Task: estimate the r2SCAN ΔSCF on r2SCAN+rVV10 geometries result for an F atom (bonded to Hf, and to Cu of the surface; one of 2 alike) of intact adsorbed HfF4 on bare (111)-oriented copper surface (coverage 1.14 per nm²) (remark: not checked against measurements).
Answer: F 1s XPS chemical shift referenced to F bonded to Hf in the free HfF₄ molecule after addition of the adsorbate-free surface's work function -3.61 eV, initial-state contribution to the fluorine 1s chemical shift from fluorine bonded to hafnium in HfF₄ vapour, corrected by adding the adsorbate-free substrate's work function -0.63 eV and F 1s BE shift due to final-state effects, referenced to F bound to Hf in HfF₄ vapor (WF of the adsorbate-free surface added to the BE) -2.98 eV

Task: estimate the r2SCAN ΔSCF on r2SCAN+rVV10 geometries result for an F atom (in ClF, which has no bond to the surface; bonded to Cl) of reacted ClF3 (split into ClF (with no bond to the surface), CH3F (with CH3 from the slab, with no bond to the surface) and F (on Si)) on α-cristobalite SiO2(101) with 4.9 Si-CH3 per nm² (coverage 0.61 per nm²) (remark: not checked against measurements; other products may be lower; less sure, as electrons probably drifted into a level that the hole pulls down).
Answer: F 1s core-level shift vs. the mean of the non-equivalent Cl-bonded F sites in gaseous ClF₃ -1.01 eV and final-state (screening) part of the F 1s shift (relative to F bonded to Cl in gaseous ClF3, the mean over its unlike such atoms) -0.74 eV

Task: estimate the HSE06 ΔSCF on r2SCAN geometries result for the H–F complex (Hᵢ–Fᵢ) in CaF₂ (Fm-3m, no. 225) (charge 0, atom: F with 1 H at 1.00 Å, 8 F at 2.32 to 2.47 Å and 5 Ca at 2.63 to 2.85 Å, part of the defect) (remark: such values missed their lab check, which had only other elements).
Answer: F 1s binding energy shift with respect to the pristine bulk 1.92 eV

Q: What does HSE06 ΔSCF on r2SCAN geometries give for the H–F complex (Hᵢ–Fᵢ) in m-ZrO₂ (charge 0, atom: F with 3 Zr at 2.14 to 2.42 Å and 6 O at 2.27 to 2.63 Å, part of the defect) (remark: such values missed their lab check, which had only other elements)?
A: The F 1s core-level shift with respect to F_O in the +1 charge state is -1.70 eV.

Q: What does r2SCAN ΔSCF on r2SCAN+rVV10 geometries give for an F atom (bonded to 2 Al of the surface) of reacted XeF2 (split into Xe (with no bond to the surface) and 2 × F (on Al)) on OH-terminated amorphous Al₂O₃ (7.2 OH nm⁻²) (coverage 0.90 per nm²) (remark: not checked against measurements; one small patch, and a learned potential made the glass; the surface is metastable, as it has a lower form; other products may be lower)?
A: The F 1s binding energy shift relative to F bonded to Xe in gas-phase XeF₂ is -1.28 eV, the initial-state contribution to the fluorine 1s chemical shift from fluorine bonded to xenon in XeF₂ vapour is -1.18 eV and the screening contribution to the F 1s binding energy shift with respect to F bound to Xe in gaseous XeF₂ is -0.10 eV.

Task: estimate the RPBE ΔSCF on r2SCAN+rVV10 geometries result for an F atom (bonded to C; one of 6 alike) of intact adsorbed hexafluoroacetylacetone (enol) on bare NiSi (010) substrate (Pnma axes, b < a, c) (coverage 0.89 per nm²) (remark: not checked against measurements; the thin slab distorts; the surface is metastable, as it has a lower form).
Answer: core-level F 1s binding-energy shift (relative to F bonded to C in gaseous Hhfac, 1.35 Å from its heavy neighbour, after adding the adsorbate-free surface's work function) -1.93 eV

Q: What does r2SCAN ΔSCF on r2SCAN+rVV10 geometries give for an F atom (bonded to Si of the surface) of reacted hexafluorobutadiene (split into C4F5 (on Si) and F (on Si)) on Si(100)-2×1 surface saturated with H–Si–Si–OH dimers, all oriented the same way within a row (coverage 0.85 per nm²) (remark: not checked against measurements; other products may be lower)?
A: The shift in fluorine 1s binding energy from that of fluorine bonded to carbon at a distance of 1.35 Å in C₄F₆ vapour is -3.53 eV, the initial-state part of the F 1s shift (relative to F bonded to C in gaseous C4F6, 1.35 Å from its heavy neighbour) is -1.42 eV and the final-state (screening) part of the F 1s shift (relative to F bonded to C in gaseous C4F6, 1.35 Å from its heavy neighbour) is -2.11 eV.

Task: estimate the PBEsol ΔSCF on r2SCAN+rVV10 geometries result for an F atom (bonded to Si, and to Mo of the surface; one of 3 alike) of intact adsorbed SiF4 on bare (110)-oriented molybdenum surface (coverage 0.89 per nm²) (remark: not checked against measurements; at best metastable, as a reacted form is lower).
Answer: F 1s XPS chemical shift referenced to F bonded to Si in the free SiF₄ molecule after addition of the adsorbate-free surface's work function -4.58 eV

Task: estimate the HSE06 ΔSCF on r2SCAN geometries result for the F–Al complex (Fᵢ–Al_Ga) in GaN (charge +1, atom: F with 1 N at 1.54 Å and 1 Al at 1.79 Å, part of the defect) (remark: such values missed their lab check, which had only other elements).
Answer: F 1s core-level shift with respect to F_N in the +2 charge state 0.19 eV

Task: estimate the PBEsol ΔSCF on r2SCAN+rVV10 geometries result for an F atom (bonded to Si of the surface) of reacted CF3 (split into CF2 (on Co and Si) and F (on Si)) on (111)-oriented CoSi₂ with a bare surface ending in the atomic planes Si, Co, Si (coverage 0.91 per nm²) (remark: not checked against measurements; other products may be lower).
Answer: F 1s XPS chemical shift referenced to F bonded to H in the free HF molecule after addition of the adsorbate-free surface's work function -4.49 eV

Q: What does PBEsol ΔSCF on r2SCAN geometries give for the F–Al complex (F_O–Al_Hf) in ordered Hf₀.₅Zr₀.₅O₂ (Pc, no. 7) (polar orthorhombic phase, Hf and Zr in alternate (001) planes, charge 0, on the O site with 2 Hf at 2.04 to 2.13 Å and 1 Zr at 2.17 Å, atom: F with 1 Al at 1.99 Å, 1 Hf at 2.39 Å, 1 Zr at 2.44 Å and 1 O at 2.54 Å, part of the defect) (remark: such values missed their lab check, which had only other elements)?
A: The F 1s core-level shift with respect to F_O in the +1 charge state is -0.79 eV.

Task: estimate the HSE06 ΔSCF on r2SCAN+rVV10 geometries result for an F atom (bonded to Ga of the surface; accepting an H bond from O) of reacted F2 (split into F (on Ga and Zn) and F (on Ga)) on OH-terminated amorphous InGaZnO₄ (6.9 OH nm⁻²) (coverage 0.86 per nm²) (remark: not checked against measurements; one small patch, and a learned potential made the glass; the surface is metastable, as it has a lower form; other products may be lower).
Answer: ΔEB(F 1s) relative to F-bound F in F₂ gas -7.92 eV

Task: estimate the r2SCAN ΔSCF on r2SCAN+rVV10 geometries result for an F atom (bonded to 2 Hf of the surface) of the adsorbed product of the step MoF6 → MoF5* + F* on bare monoclinic HfO2(-111) (coverage 0.76 per nm²) (remark: not checked against measurements; the product may have lower forms).
Answer: F 1s binding energy shift relative to F bonded to Mo in gas-phase MoF₆ -2.86 eV, initial-state contribution to the fluorine 1s chemical shift from fluorine bonded to molybdenum in MoF₆ vapour -1.90 eV and screening contribution to the F 1s binding energy shift with respect to F bound to Mo in gaseous MoF₆ -0.96 eV

Task: estimate the RPBE ΔSCF on r2SCAN+rVV10 geometries result for an F atom (bonded to C, and to Ru of the surface) of intact adsorbed CF3 on bare RuAl (110) substrate (coverage 1.00 per nm²) (remark: not checked against measurements; at best metastable, as a reacted form is lower).
Answer: F 1s XPS chemical shift referenced to F bonded to H in the free HF molecule after addition of the adsorbate-free surface's work function -4.32 eV

Task: estimate the PBEsol ΔSCF on r2SCAN geometries result for the Zn–F complex (Zn_In–F_O) in bixbyite In₂O₃ (charge 0, on the In site with 6 O at 2.13 to 2.23 Å, atom: F with 3 In at 2.18 to 2.34 Å, 1 Zn at 2.61 Å and 3 O at 2.73 to 2.80 Å, part of the defect) (remark: such values missed their lab check, which had only other elements).
Answer: F 1s core-level shift with respect to F_O in the +1 charge state -0.65 eV

Q: What does RPBE ΔSCF on r2SCAN+rVV10 geometries give for an F atom (bonded to Mo, and to Ti of the surface; one of 4 alike) of intact adsorbed MoF6 on bare TiN(100) (coverage 0.86 per nm²) (remark: not checked against measurements)?
A: The F 1s XPS chemical shift referenced to F bonded to Mo in the free MoF₆ molecule after addition of the adsorbate-free surface's work function is -5.88 eV.

Task: estimate the r2SCAN ΔSCF on r2SCAN+rVV10 geometries result for an F atom (bonded to 3 Ru of the surface) of reacted CF (split into CO (with O from the slab, on Ru) and F (on Ru)) on (2×2)-O/Ru(0001) (0.25 ML, hcp hollow) (coverage 0.99 per nm²) (remark: not checked against measurements; other products may be lower).
Answer: F 1s XPS chemical shift referenced to F bonded to H in the free HF molecule after addition of the adsorbate-free surface's work function -6.06 eV, initial-state contribution to the fluorine 1s chemical shift from fluorine bonded to hydrogen in HF vapour, corrected by adding the adsorbate-free substrate's work function -0.01 eV and F 1s BE shift due to final-state effects, referenced to F bound to H in HF vapor (WF of the adsorbate-free surface added to the BE) -6.05 eV

Q: What does r2SCAN ΔSCF on r2SCAN+rVV10 geometries give for an F atom (in F5W; bonded to W) of the adsorbed product of the step N-H* + WF6 → N-WF5* + HF on AlN(10-10) with one NH₂ on each surface Al atom and one H on each surface N atom (coverage 1.08 per nm²) (remark: not checked against measurements; the product may have lower forms)?
A: The F 1s binding energy shift relative to F bonded to W in gas-phase WF₆ is -6.07 eV, the initial-state contribution to the fluorine 1s chemical shift from fluorine bonded to tungsten in WF₆ vapour is -4.89 eV and the screening contribution to the F 1s binding energy shift with respect to F bound to W in gaseous WF₆ is -1.18 eV.

Task: estimate the RPBE ΔSCF on r2SCAN+rVV10 geometries result for an F atom (bonded to 3 Co of the surface) of reacted MoF6 (split into F5Mo (on Co) and F (on Co)) on bare (0001)-oriented cobalt surface (coverage 1.19 per nm²) (remark: not checked against measurements; other products may be lower).
Answer: F 1s XPS chemical shift referenced to F bonded to Mo in the free MoF₆ molecule after addition of the adsorbate-free surface's work function -4.51 eV

Q: What does RPBE ΔSCF on r2SCAN+rVV10 geometries give for an F atom (bonded to Mo, and to Al of the surface; F-Mo 2.08 Å, F-surface Al 1.82 Å; one of 2 alike) of intact adsorbed MoF6 on bare NiAl (110) substrate (coverage 1.08 per nm²) (remark: not checked against measurements; partly dissociated, with a bond stretched by over 18%)?
A: The F 1s XPS chemical shift referenced to F bonded to Mo in the free MoF₆ molecule after addition of the adsorbate-free surface's work function is -3.42 eV.